First-principles data

With HSE06, we obtain for In substituting for Ge (site 1 of 3) in La2Cu3MnGe4 (C222) (1 in 12) a density of states within about 0.4 eV of the Fermi level of 0.234 states/eV per atom, a spin polarisation near the Fermi level of 19.58 % and a largest spin moment on one atom of 4.223 μB.

With HSE06+D3(BJ), we obtain for Se substituting for S (site 3 of 6) in Bi3InS6 (Cm) (1 in 18) a theoretical widest gap near the Fermi level of 1.431 eV and a theoretical gap between filled and empty levels of 1.431 eV.

With PBEsol, we obtain for the (100) surface of SrInAlTe4 (P4/nbm) (12.4 Å film) an electron affinity of 4.4 eV.

With r2SCAN, we obtain for Sr2MoWO8 (I-4m2) a formation energy of -2.8 eV per atom.

With r2SCAN, we obtain for a copper dopant on a cadmium site (site 6 of 7) in Cd7S2Te5 (R3m) (1 of 21 replaced) (remark: doubtful: the moment doesn't fit the electron count, so bands are partly filled on this k-mesh) a theoretical widest gap near the Fermi level of 0.375 eV and a theoretical gap between filled and empty levels of 0.000 eV.

Calculations on Ba4Mg3Ag (P4/mmm) with r2SCAN yield a lattice constant a of 4.295 Å, a lattice constant c of 17.27 Å, a density of 3.806 g/cm³, a mean distance to the nearest neighbour of 3.700 Å and a shortest distance between two atoms of 3.607 Å.

Calculations on Ba3Ga2Ge2 (Immm) with HSE06 yield a density of states within about 0.2 eV of the Fermi level of 0.279 states/eV per atom.

With r2SCAN, we obtain for a lithium dopant on a cadmium site in BaPt2Cd4 (P4_2/mnm) (1 of 16 replaced) a lattice constant a of 8.439 Å, a lattice constant c of 4.431 Å, a mean distance from the doped site to its 9 nearest neighbours of 2.948 Å and a change in volume per atom of -0.733 %.

Calculations on the (110) surface of RuIr2Co (P4/mmm) (3.8 Å film) with r2SCAN (remark: doubtful) yield a surface energy of 2.9 J/m².

With PBEsol, we obtain for a Cs2ThH2S4(110) slab (P-1) (6.5-Å-thick slab) a surface energy of 0.3 J/m².

Calculations on a Pd5Sn2(110) slab (Ibam) (11.5-Å-thick slab) with r2SCAN yield a density of states within about 0.2 eV of the Fermi level of 0.436 states/eV per atom.

With EAM (force field), we obtain for Ta3Au2 (I4/mmm) (remark: doubtful: it relaxed to a cell whose proportions differ from the given one's by over 8%) an elastic constant C44 of 65.04 GPa, a Poisson's ratio (Hill average) of 0.375, a longitudinal speed of sound in a polycrystal of 3.563 km/s, a transverse speed of sound in a polycrystal of 1.595 km/s and an elastic Debye temperature of 203.5 K.

With HSE06, we obtain for Ti2PtAgAl2 (P-6m2) a density of states within about 0.2 eV of the Fermi level of 0.574 states/eV per atom.

With PET-OMat-S (machine-learned potential), we obtain for AuCu2Zn (Pmmm) (remark: without LO-TO splitting) a highest zone-center phonon of 199 cm⁻¹.

With HSE06, we obtain for YNiAl5 (P4/mmm) a formation energy of -0.5 eV per atom.

Calculations on a Hf2CoN2(001) slab (I4/mmm) (11.6-Å-thick slab) with rMS-RPBEl yield a density of states within about 0.2 eV of the Fermi level of 0.379 states/eV per atom.